* a-HfO$_2$ with a surface OH coverage of 6.7 per nm², reaction BuNH2 → C4H10N* + H* (by N-H scission; BuNH2 = butylamine), 1.19 nm² of surface per supercell: r2SCAN+rVV10 (remark: this method missed its lab check on barriers; a lower path may exist; one patch of a glass that a learned potential made) activation barrier (from the adsorbed state) 1.26 eV, transition-state energy (relative to the separated reactants) -0.25 eV
* Ga-Zn-O in the amorphous phase (Ga:Zn at. ratio 1:2), O atom (neighbours Ga at 1.90 Å (which has 3 O), Zn at 1.97 Å (4 O), Zn at 2.02 Å (4 O), Zn at 2.05 Å (4 O); 2.77 Å from the defect) at an O vacancy (charge +1; the missing O was bonded to 1 Ga and 3 Zn; nearest metals Ga at 1.7 Å, Zn at 1.8 Å, Zn at 2.6 Å, Zn at 2.6 Å and Zn at 3.5 Å): LAK on r2SCAN geometries (remark: not checked against measurements; a learned potential made the glass; this form is never the stable one in HSE06) isotropic ¹⁷O hyperfine coupling -64.1 MHz, principal ¹⁷O hyperfine value (smallest in size) -52.3 MHz, principal ¹⁷O hyperfine value (middle in size) -52.5 MHz, principal ¹⁷O hyperfine value (largest in size) -87.5 MHz
* gas-phase reaction Ta((CH3)3CN)(N(CH3)2)3 → Ta((CH3)3CN)(CH3NCH2)(N(CH3)2) + HN(CH3)2: r2SCAN-D4//PBE0-D3(BJ) (remark: not checked against measurements) reaction enthalpy at 298 K 265.9 kJ/mol
* H$_2$ adsorbed on OH-terminated 4H-SiC(0001), with one OH on each top Si atom, molecular adsorption, coverage 1.02 nm⁻²: rev-vdW-DF2//r2SCAN+rVV10 (remark: not checked against measurements; an idealized termination) adsorption energy (negative if bound) -0.05 eV
* PtCl2(CO)2* → PtCl2(CO)* + CO* over the Si-terminated (011) facet of PtSi (b < a < c): harmonic transition-state theory on optB88-vdW//rev-vdW-DF2 (remark: the same calculation in rev-vdW-DF2 missed its lab check on barriers; it probably has a faster way to split; only an estimate, as no saddle converged) log10 of the backward rate constant in s⁻¹ (300 °C, per site at unit coverages) 7.7, log10 of the reaction probability per collision from the gas (300 °C) 0.0
* 180° polarization domain wall on (11$\bar{2}$0) in wurtzite-structure Al$_{0.417}$In$_{0.583}$N, armchair-type inversion domain boundary, one disorder realization with 240 sites: r2SCAN+rVV10 lattice constant a (of a single domain) 3.346 Å, lattice constant c (of a single domain) 5.415 Å
* Si(nPr)(OMe)3 adsorbed on bare RuO2(110), coverage 0.85 per nm², intact: r2SCAN+rVV10 (remark: this method missed its lab check; the slab's magnetism is unchecked; the slab's magnetism is probably much exaggerated) adsorption energy (negative if bound) -2.88 eV
* SiBr$_3$N(CH$_3$)$_2$* → SiBr$_2$N(CH$_3$)$_2$* + Br* on the Si-terminated tetragonal WSi$_2$(112) surface: RPBE//rev-vdW-DF2 energy of the transition state relative to the gas-phase reactant 1.05 eV
* silicon, pair made of Ge on a lattice site and Zn on a lattice site (GeSi–ZnSi), charge 0, spin 1, about Cs symmetry, nucleus: Ge with 3 Si at 2.37 to 2.40 Å and 1 Zn at 2.50 Å, part of the defect and with the most spin: HSE06 (remark: the ground state is unsure) net spin on the atom (in its Voronoi cell) 0.264 electrons, net s spin on the atom (in its PAW sphere) 0.014 electrons, net p spin on the atom (in its PAW sphere) 0.151 electrons, net d spin on the atom (in its PAW sphere) 0.003 electrons
* amorphous SiO$_2$ surface at a coverage of 4.1 OH per nm², C atom (in C6H15O3Si; bonded to 2 H, O and C; one of 3 alike) of the adsorbed product of the step O-H* + Si(OEt)4 → O-Si(OEt)3* + EtOH, 0.69 nm⁻² coverage: r2SCAN+rVV10 (remark: one small patch, and a learned potential made the glass; the surface is metastable, as it has a lower form; the product may have lower forms) bond length C-H 1.09 Å, bond length C-O 1.44 Å, bond length C-C 1.51 Å, height above the adsorbate-free surface's top heavy atom 1.5 Å
* gaseous Ti(SiMe3)Cl3⁺, doublet, rearranged, cation of: trichloro(trimethylsilyl)titanium: ωB97X-D3(BJ) Ti-Si distance 3.155 Å, shortest Ti-Cl distance 2.163 Å
* CH3N(CH)CH3 adsorbed on Rh(111): optB88-vdW//rev-vdW-DF2 (remark: the same calculation in rev-vdW-DF2 missed its lab check) formation energy (against CH4(g), NH3(g) and H2(g)) 1.97 eV